[PBEsol ΔSCF on r²SCAN geometries] cubic BN (F-43m), defect pair of a substitutional Be impurity at the B site and a substitutional Be impurity at the B site (Be_B–Be_B), charge 0, atom: N with 3 B at 1.52 to 1.54 Å and 1 Be at 1.62 Å, 1.6 Å from the defect (remark: such values missed their lab check; the ground state's spin is unsure; less sure, as charge may have moved towards the hole): EB(N 1s) − EB(N 1s, perfect crystal) = -1.19 eV